Calculations on rhombohedral Mg2LaNbO6 (space group R3, No. 146) with DFT-r2SCAN yield a calculated bandgap of 4.09 eV.

Calculations on rhombohedral TlAsF6 (thallium hexafluoroarsenate) (space group R-3, No. 148) (-1.5% biaxial strain in the (11-20) plane) with r²SCANh yield a calculated bandgap of 6.11 eV.

Calculations on monoclinic K2CoF2Br2 (space group C2/m, No. 12) with r²SCAN+rVV10 yield a calculated bandgap of 1.60 eV.

Calculations on magnesium metasilicate post-perovskite (+1.12% shear strain between [010] and [100]) with DFT-HSE06 yield a calculated bandgap of 7.10 eV. In the lab, unstrained MgSiO3 (enstatite, Pbca) shows a band gap of 8.8 eV (300 K, normal-incidence specular reflectance).

With DFT-HSE06, we obtain for tetragonal ScHfZn4 (space group P4/mmm, No. 123) a calculated bandgap of 0.00 eV.

With PBEsol+DMFT, we obtain for orthorhombic VPd (space group Pmma, No. 51) (+1.5% uniaxial strain along [100]) a calculated bandgap of 0.00 eV.

Calculations on rhombohedral Al5N2P2As (space group R3m, No. 160) (-3% uniaxial strain along [1-100]) with HSE03 yield a calculated bandgap of 0.00 eV.

Calculations on MgCuN (space group P42/mmc) with DFT-HSE06 yield a calculated bandgap of 0.77 eV.